PBEsol gives Mg1 S2 Se2 Zn3 (#25) a calculated band gap of 1.74 eV.